DFT results

DFT-LDA run on GeSb2Se4, 2D form, two monolayers stacked with a 180° twist, selenium above antimony (remark: doubtful) finished: E_vac − E_F = 4.60 eV
SevenNet-0 (machine-learned potential) run on BaPbHfSnO6 (P4mm, tetragonal), 1:1 superlattice finished: formation energy per atom = -2.42 eV per atom
GFN1-xTB (tight binding) run on W4S4Se3Te (Pm) (remark: doubtful: it relaxed to a cell whose proportions differ from the given one's by over 8%) finished: reciprocal of the direction-averaged inverse hole effective mass = 1.487 mₑ, Voigt–Reuss–Hill shear modulus = 47.25 GPa, Hill-averaged Young's modulus = 114.8 GPa, maximum phonon frequency at Γ (simulation cell) = 425.3 1/cm, Hill-averaged Poisson ratio = 0.215
DFT (PBE) run on Sc2In2AlGaN6 (Pmm2, orthorhombic), 2:2 superlattice finished: volume = 11.3 A^3/atom
rev-vdW-DF2 run on MoTe2, 2D form, two monolayers stacked with a 180° twist, tellurium above molybdenum finished: unit cell dimension a = 3.546 Å, mean distance to the closest neighbouring atom = 2.737 Å, separation of the outermost nuclei along the surface normal = 10.70 Å, interlayer separation d (center to center) = 7.064 Å
PBE+D3(BJ) run on AlBNAs (P-6m2, hexagonal) finished: unit cell dimension a = 3.256 Å, unit-cell edge length c = 6.514 Å, ρ = 3.517 g cm⁻³, mean distance to the closest neighbouring atom = 1.880 Å, average distance d_avg from As to the 3 nearest atoms = 1.880 Å
WC run on SnBiSbTe4, 2D form finished: calculated E_g = 0.65 eV
PET-MAD-S 1.6 (machine-learned potential) run on Cd3ZnS2Se2 (Pm) finished: formation energy per atom = -0.82 eV per atom